Formula  Space group  System  Functional  Remark  Result
bare β-Si3N4(0001)  -  C atom (bonded to 3 H and C; C-C 1.51 Å) of intact adsorbed GaEt3, coverage 0.67 per nm²  r2SCAN on r2SCAN+rVV10 geometries  the surface is metastable, as it has a lower form; partly dissociated, with a bond stretched by over 18%; at best metastable, as a reacted form is lower  net Bader charge of the carbon atom in the ground state -0.10 e; final-state Bader charge of C, including the core-hole charge -1.13 e; adsorbate Bader electron gain in the core-hole state (overstates charge transfer) 0.21
decomposition of CH4* to CH3* + H* over Al/Co-terminated CoAl(110) in the presence of coadsorbed AlCl (4.4 nm⁻²)  -  simulation cell of 0.91 nm² in the surface plane  optB88-vdW//rev-vdW-DF2  not checked against measurements; the program warned about an electronic state  reaction energy relative to isolated adsorbed species, without coadsorbate interactions -0.10 eV
OsAl  Pm-3m  free-standing 0.21 nm thick (110) film, 1 atomic layer, 300 K, current along [1-10]  RPBE on rescaled r2SCAN geometries  not checked against measurements; the relaxation wasn't fully converged  ballistic-limit G/W (chemical potential shift Δμ = -0.2 eV) 5.05 G₀/nm; ballistic-limit G/W (chemical potential shift Δμ = -0.1 eV) 4.88 G₀/nm; ballistic-limit G/W (chemical potential shift Δμ = +0.1 eV) 4.33 G₀/nm; ballistic-limit G/W (chemical potential shift Δμ = +0.2 eV) 4.38 G₀/nm
H adatom on I-precovered (6.3 per nm²), Si-terminated PtSi(011) (axes b < a < c)  -  simulation cell of 1.58 nm² in the surface plane  rev-vdW-DF2  the surface itself rearranges  net Bader charge of the adsorbate -0.02 e; work function shift upon adsorption -0.01 eV; highest harmonic wavenumber of the adsorbate 2011 1/cm
cubic gallium(III) phosphide  -  gold at the gallium position (Au_Ga), charge +1, spin 3/2, about Td symmetry, nucleus: Ga with 4 P at 2.36 Å, 6.67 Å from the atom with the most spin, mean of 12 alike  DFT-HSE06  the ground state is unsure  net spin within the atom's Voronoi cell -0.001 electrons; s-projected spin magnetization within the atom's PAW sphere -0.001 electrons; net p-electron spin within the atom's projector augmented-wave sphere -0.002 electrons; d-projected spin magnetization within the atom's PAW sphere 0.001 electrons
gaseous W(CO)4(NMe3)  -  name: tetracarbonyl(trimethylamine)tungsten  binary-encounter-Bethe (BEB) theory on G0W0 levels//ωB97X-D3(BJ)  not checked against measurements  electron-impact total ionization cross section (TICS) at 50 eV 28.3 Å²; electron-impact total ionization cross section (TICS) at 70 eV 30.4 Å²; electron-impact total ionization cross section (TICS) at 100 eV 30.0 Å²; electron-impact total ionization cross section (TICS) at 200 eV 24.5 Å²; electron-impact total ionization cross section (TICS) at 500 eV 14.7 Å²; electron-impact total ionization cross section (TICS) at 1000 eV 9.01 Å²
bilayer of GaSe-type In2SeTe (Se-In-In-Te from the bottom) in AbbA BaaB stacking  -  stacking listed bottom to top, anions in uppercase  rev-vdW-DF2  not checked against measurements  electrostatic potential step Δφ across the slab (vacuum above minus below) 511.7 mV; interlayer shear mode frequency in the rigid-layer approximation 11.0 1/cm; interlayer breathing frequency ωLB in the rigid-layer model 22.2 1/cm
a free-standing (100) film of 6 cation layers cut from polar orthorhombic (Pca21) ZrO2  -  polar axis c, 1×2 cell, bare, doped with 2 Sc for Zr and 1 O vacancy per 51 Å² cell, dopants in the second cation layer  r2SCAN+rVV10  not checked against measurements; includes a move of the O vacancy to the surface; the k-mesh can miss a band edge  ionisation energy at the face closer to the dopants 7.68 eV; ionization energy I of the face farther from the dopants 7.58 eV; EEA at the dopant-side face 3.67 eV; E_vac − E_CBM at the far surface 3.57 eV; calculated band gap (counting any surface states) 4.0 eV
H2O2-mediated oxidation of the silicon model compound Si(SiH3)3–H at the Si–H bond in aqueous solution  -  +3 explicit H2O, 1 M etchant, 1-step oxidation  PBE0-D3(BJ)/SMD//B3LYP-D4  this method missed its lab check; the change with temperature is unreliable  base-10 logarithm of the per-bond Eyring rate in s⁻¹ at 80 °C and an etchant concentration of 1 mol L⁻¹ -8.4
zircon-type hafnium orthosilicate  -  zinc at the hafnium position (Zn_Hf), spin magnetic moments of 2 and 1 μB in charge states +2 and +1, respectively  HISS  the same atoms are lower as another defect; from an extrapolated curve; such values missed their lab check  Franck–Condon shift dFC in charge state +2, from the geometry of charge state +1 1.32 eV; SHR in charge state +2, from the geometry of charge state +1 37
polar Pca2₁ ZrO2 containing Zn on 3.12% of cation sites together with compensating O-site vacancies on 1.56% of O sites  -  (001) film, biaxial strain ε = -2%, one Zr31ZnO63 quasirandom cell, lowest-lying unconstrained +P to −P path found, 32 f.u.  HSE06 on r2SCAN+rVV10 geometries  -  calculated band gap (at the transition state) 5.1 eV
orthorhombic Ru2Si  #62  suspended 0.79 nm diameter [010]-oriented nanowire, 15 atoms per unit cell, composition Ru10Si5  DFT-r2SCAN  magnetic here, unlike the bulk, perhaps spuriously; functionals differ widely on its moments  electronic density of states at the Fermi energy, N(EF) 0.645 states/(eV atom)